Calculated properties

## cubic pyrochlore Re$_{2}$Cd$_{2}$O$_{7}$
HSE06+D3 results
spin moment of Re: 0.96 μB